Computed values

rev-vdW-DF2 run on Ta(110) with one Ta atom 2.2 Å below the surface replaced by Co finished: h_Co above the clean-surface top atomic plane = -2.29 Å, Co displacement from the ideal lattice site = 0.05 Å, Co–Ta NN distance = 2.63 Å, Bader effective charge of Co = -0.78 e, maximum displacement of the host atoms = 0.20 Å
rev-vdW-DF2 run on Co-substituted Ru(0001) (one host atom replaced in the top layer) finished: h_Co above the clean-surface top atomic plane = -0.06 Å, Co displacement from the ideal lattice site = 0.06 Å, Co–Ru NN distance = 2.53 Å, Bader effective charge of Co = 0.09 e, change in the slab's magnetic moment = 1.6 μB, maximum displacement of the host atoms = 0.02 Å